DFT results

Mn2Fe3GeSi2 [Cmcm, orthorhombic], (001) surface / r²SCAN / vacuum work function 4.16 eV
Au3Al8 [Cmmm, orthorhombic], (041) surface / r²SCAN / vacuum work function 4.26 eV
Ca3ZnO [Pm-3m, cubic], (210) surface / GGA-PBEsol / vacuum work function 2.85 eV
CsK3 [P63/mmc], (0001) surface / r²SCAN / vacuum work function 2.22 eV
Ta4FeSi [P4/mcc], (112) surface / r²SCAN / vacuum work function 4.20 eV
LaSc3Ge2 [P4/nmm, tetragonal], (001) surface / r²SCAN / vacuum work function 2.59 eV
Sm6Os5Be7 [P63/mcm], (11-20) surface / r²SCAN / vacuum work function 2.54 eV
orthorhombic nickel monogermanide [Pnma, orthorhombic], (210) surface, treated as non-magnetic / r²SCAN / vacuum work function 4.97 eV